First-principles data

[r²SCAN] NaCu2VS4 [P-42m], -1.2% uniaxial strain along [110]: m_e* = 2.95 m₀
[GLLB-SC] Ca4Mg2As2BiSb [Cm]: m_e* = 0.35 m₀
[r²SCAN+D3(BJ)] AgCN (silver cyanide) [R3m]: m_e* = 0.58 m₀
[HSE06] CaAsP [Pna21]: m_e* = 0.78 m₀
[PBEsol+D4] ordered Mg0.8Zn0.2Se0.2Te0.8 [Cm], +1.5% isotropic strain within the (001) plane: m_e* = 0.15 m₀
[r²SCAN+D3(BJ)] kesterite-type copper zinc germanium sulfide: m_e* = 0.19 m₀
[r²SCAN] InCuGeS3 [Ama2]: m_e* = 0.97 m₀
[SCAN+rVV10] ordered SrCd0.5Zn0.5OS [P3m1]: m_e* = 0.27 m₀
[rVV10] CBrAs [R3m]: m_e* = 0.96 m₀
[r²SCAN+D3(BJ)] C2CdN2Se2 [P2_1/c] (remark: doubtful): m_e* = 0.98 m₀
[HISS] La2WO6 [Pmn21]: m_e* = 1.41 m₀
[PBEsol+D3] La4SeS3O4 [Cm], P = 6 GPa: m_e* = 0.50 m₀
[r²SCAN] ordered PbHf0.5Zr0.5O3 [P4/mmm], at the lattice parameters of Pb2HfTiO6: m_e* = 0.27 m₀
[optB86b-vdW] PbSnSe2 [Amm2]: m_e* = 0.20 m₀
[HSEsol+SOC] NaRhS2 [R3m]: m_e* = 0.35 m₀
[PBEsol] ordered In0.6Al0.4P0.6As0.4 [R3m]: m_e* = 0.07 m₀
[r²SCAN] ordered Mg0.25Cd0.25Zn0.5O [R3m], +1% isotropic strain within the (11-20) plane: m_e* = 0.21 m₀
[rev-vdW-DF2] GeSb4S7 [P-3m1]: m_e* = 0.20 m₀
[optB86b-vdW] PbCd2SSe2 [Cm]: m_e* = 0.42 m₀
[LDA] CO [Pnma], at 1 GPa: m_e* = 1.29 m₀
[PBEsol+D3(BJ)] C32H30O8S2 [P-1], at 0.5 GPa (remark: doubtful: the result may have an error that comes from the set-up or the analysis): m_e* = 4.14 m₀
[PBEsol] ordered CuIn0.5Ga0.5O2 [P-6m2]: m_e* = 0.51 m₀
[r²SCAN+D3(BJ)] ScOI (scandium oxyiodide) [C2/m]: m_e* = 1.57 m₀
[r²SCAN] La5AgS8 [I-4]: m_e* = 0.81 m₀